Simulation summary

| Compound | Symmetry | Method | Elastic stiffness coefficient c33 [GPa] | Elastic stiffness coefficient c44 [GPa] | Poisson's ratio (Hill) | Longitudinal acoustic velocity (polycrystalline average) [km s⁻¹] | S-wave velocity of the polycrystalline material [km s⁻¹] | θD^el [K] |
|---|---|---|---|---|---|---|---|---|
| Ca2ScTaO6 | P4/mmm | PBEsol | 370.1 | 70.18 | 0.269 | 7.460 | 4.195 | 593.8 |
| Ta2V3Re | R-3m | HSE06 | 418.3 | 124.9 | 0.306 | 5.615 | 2.970 | 399.7 |